Task: estimate the r²SCAN result for Li2InGaS4 (I-4).
Answer: nearest neighbours (Ga–S) 2.29 Å, nearest neighbours (Li–S) 2.42 Å and nearest neighbours (In–S) 2.47 Å

Q: What does r2SCAN+rVV10 give for Pu3UTl3Se8 (R-3m)?
A: The nearest neighbours (U–Se) is 2.85 Å, the nearest neighbours (Pu–Se) is 2.92 Å and the nearest neighbours (Tl–Se) is 3.30 Å.

Q: What does r2SCAN+rVV10 give for C11H13Cl2N3OPt (P-1)?
A: The nearest neighbours (Pt–Cl) is 2.30 Å.

Task: estimate the r2SCAN+rVV10 result for RbHCl2 (R-3m).
Answer: nearest neighbours (H–Cl) 1.55 Å and nearest neighbours (Rb–Cl) 3.28 Å

Q: What does r2SCAN+rVV10 give for ZrAu2Te3 (P2_1/m)?
A: The nearest neighbours (Au–Te) is 2.72 Å and the nearest neighbours (Zr–Te) is 2.78 Å.

Task: estimate the r²SCAN result for Y4O4Te3 (Amm2).
Answer: nearest neighbours (Y–O) 2.20 Å and nearest neighbours (Te–Te) 2.79 Å

Task: estimate the r²SCAN result for InZnLa14 (P4/mmm).
Answer: nearest neighbours (La–Zn) 3.56 Å, nearest neighbours (La–La) 3.59 Å and nearest neighbours (La–In) 3.61 Å

Task: estimate the r2SCAN+U+rVV10 result for Co2MgCsBr8 (P-1).
Answer: nearest neighbours (Co–Br) 2.37 Å, nearest neighbours (Mg–Br) 2.66 Å and nearest neighbours (Cs–Br) 3.77 Å

Q: What does r²SCAN give for GaCu8Sc3 (R3m)?
A: The nearest neighbours (Cu–Cu) is 2.44 Å, the nearest neighbours (Sc–Cu) is 2.81 Å and the nearest neighbours (Cu–Ga) is 2.82 Å.

Q: What does r²SCAN give for Sc3SiTe2 (C2/m)?
A: The nearest neighbours (Sc–Si) is 2.70 Å and the nearest neighbours (Sc–Te) is 2.88 Å.

Task: estimate the r2SCAN+rVV10 result for Rh4InTe8 (F-43m).
Answer: nearest neighbours (Rh–Te) 2.63 Å and nearest neighbours (In–Te) 2.78 Å

Q: What does r2SCAN+U+rVV10 give for FeTlRb2Cl6 (R-3m)?
A: The nearest neighbours (Fe–Cl) is 2.39 Å, the nearest neighbours (Tl–Cl) is 3.00 Å and the nearest neighbours (Rb–Cl) is 3.42 Å.